According to r2SCAN, LaMn$_{4}$Sn$_{2}$ (space group P4$_{2}$/mnm) has a density of 6.67 g/cc, a formation energy ΔE$_{cp}$ relative to the most competing phases of 16 meV per atom, a cohesive energy of the solid of 3.65 eV atom⁻¹ and a density of states at the Fermi level of 0.38 per eV per atom.
According to r2SCAN+rVV10, MnCrSe$_{2}$Br (space group Pnma) (remark: the magnetic order is undecided) has a largest atom-resolved magnetic moment of 4.37 μB, a saturation magnetic polarisation J$_{s}$ of 0.84 T and an energetic preference for ferromagnetism over the lowest-lying alternative ordering of 1 meV per magnetic atom.